Simulation summary

crystal & space group & system & method & remark & result \\
\hline
C6 N6 O3 & P6_3/m, No. 176 & at 4 GPa & HSE06+D3(BJ) & - & cell volume per atom 11.0 A^3/atom \\
ordered Ga0.5Al0.5P & Pmm2, No. 25 & - & r2SCAN & without LO-TO splitting & highest-frequency Γ mode without LO–TO splitting 457 1/cm \\
ordered Ga0.25Al0.75N & Amm2, No. 38 & +2% uniaxial strain along [100] & PBEsol & - & cell volume per atom 10.8 A^3/atom \\
Bi4 Cl1 I3 S4 & P3m1, No. 156 & - & SOGGA & doubtful: it includes the strain energy of another functional's geometry & mixing energy relative to BiSCl and BiSI in the P3m1 structure 1.475 meV/atom \\
ordered Cd0.125Zn0.875O & P3m1, No. 156 & - & r2SCAN & - & minimum optical phonon frequency ω_min at the Γ point (imaginary modes negative) 29.19 1/cm; directionally averaged lattice thermal conductivity κ_L at room temperature 15.75 W/m·K; phonon thermal conductivity κ_ph in the plane normal to c at room temperature 19.63 W/m·K; c-axis lattice thermal conductivity at room temperature 7.996 W/m·K; isotopically pure lattice thermal conductivity κ_pure at room temperature, averaged over x, y and z 16.96 W/m·K \\
Cs4Cu3Ag & Pmm2 & - & HISS & - & calculated E_gap 0.00 eV \\
Hf2 N4 Ru1 Zr1 & P4mm, No. 99 & - & HISS & - & cell volume per atom 11.2 A^3/atom \\
Cr1 In1 O2 & R-3m, No. 166 & +1.5% biaxial strain in the (11-20) plane & HSE06 & - & cell volume per atom 12.9 A^3/atom \\